{"compound": "reactant complex of the gas-phase ligand exchange Cu(hfac)(cod) + AlH3 → CuH(cod) + AlH2(hfac)", "system": "singlet; cod: 1,5-cyclooctadiene, hfac: hexafluoroacetylacetonate", "method": "ωB97X-D3(BJ)", "Al–O distance (bond formed in the reaction) [Å]": 3.17, "aluminum-oxygen bond order from Mayer analysis for the bond that the reaction forms": 0.00}
{"compound": "activated complex through which TaH3(CH3O)2 and AlH3 exchange ligands in the gas phase to form TaH4(CH3O) and AlH2(CH3O)", "system": "on the singlet surface", "method": "ωB97X-D3(BJ)", "length of the forming Al–O bond [Å]": 2.30, "MBO(Al···O) for the bond being formed": 0.24}
{"compound": "second transition state for cleavage of the Al–O bond in the Al2O3 cluster model AlCl2(H2O)-OAl(OH)2(H2O) by HF2⁻ in water", "system": "3 further explicit waters, etchant at 1 mol/L, a path on which the metal first binds the new group; at this point: Al-F forms and H transfer", "method": "B3LYP-D4/C-PCM", "interatomic distance r(Al-O) for the bond to the departing group [Å]": 1.873, "absolute value of the imaginary frequency [cm^-1]": 67, "length of the forming Al–F bond [Å]": 2.833, "angle between the forming bond and the leaving-group bond [degrees]": 78}
{"compound": "reaction of Al(C2H5)3 with CH3CH2OH to form Al(CH3CH2O)(C2H5)2 and C2H6 in the gas phase", "method": "ωB97X-D3(BJ)", "d(Al–O) of the new bond in the first product [Å]": 1.70, "Mayer bond order between the newly bonded Al and O atoms in the first product": 1.14, "Hirshfeld charge q(Al) in the first product [e]": 0.60, "new H–C bond length in the second product [Å]": 1.10, "H–C Mayer bond order in the second product (new bond)": 0.98}